Computed values

Calculations on CaLa2CoBi (P2/m) with r2SCAN meta-GGA yield a density of states within about 0.4 eV of the Fermi level of 0.544 states/eV per atom.

With DFT (PBEsol), we obtain for Pt_Na in NaAg2BiBr6 (R3) (1 of 4 replaced) (remark: doubtful) a net spin moment of the cell of 0.250 μB and a largest spin moment on one atom of 0.149 μB.

Calculations on ZrTi3Fe2As3 (Amm2) with HSE06 hybrid DFT (remark: doubtful) yield an energy of mixing from Ti4Fe2As3 and Zr4Fe2As3 in the Amm2 structure of -18.25 meV/atom.

With DFT (PBEsol), we obtain for neutral Vac_As in SrAs (Immm) (32-atom supercell) (remark: doubtful) a net spin moment of the cell of 0.405 μB and a largest spin moment on one atom of 0.027 μB.

Calculations on RhCo (I4_1/amd) with r2SCAN meta-GGA (remark: doubtful) yield a formation energy of 0.0 eV per atom.

With DFT (PBEsol), we obtain for a neutral Nb vacancy in Nb2Co3Cu (R-3m) (24-atom cell) a density of states within about 0.4 eV of the Fermi level of 1.310 states/eV per atom, a spin polarisation near the Fermi level of -1.49 %, a net spin moment of the cell of 0.895 μB and a largest spin moment on one atom of 0.460 μB.

Calculations on Re_Mo in V2MoAl (P4_2/mmc) (1 of 8 replaced) with HSE06 hybrid DFT yield a substitution energy of -0.8 eV.

With DFT (PBEsol), we obtain for a neutral Si vacancy in PuSi2 (P6/mmm) (36-atom cell) (remark: not the ground state) a mean outward shift of the defect site's first shell of neighbours of -0.587 Å and a largest shift of a host atom of 0.587 Å.